According to r2SCAN+rVV10, near-interface trivalent germanium (two Ge back bonds, one O back bond), HfO2 on Ge(001) (0.4 Å into the Ge from interface 2, the lower (001) face of Ge against HfO2, total charge 0, reaction: Ge• + H2O → Ge-OH + H) (remark: one path at one site in one model; the released atom ends up bonded, not free; may include a change elsewhere in the stack; not checked against measurements) has a ΔEFS vs. DB⁰ + H2O(g) of 0.25 eV.
At the HISS level, a C adatom dangling bond above a second-layer C, backed by three Si, near the SiO2/4H-SiC interface on the polar faces (0.5 Å into the amorphous SiO2 from interface 1, the Si face, (0001), of 4H-SiC against SiO2, total charge 0, reaction: among the atoms of C• + H2O, a step that breaks Si-C and O-H and forms C-H) (remark: one path at one site in one model; not checked against measurements) shows a ΔEFS vs. DB⁰ + H2O(g) of -3.39 eV.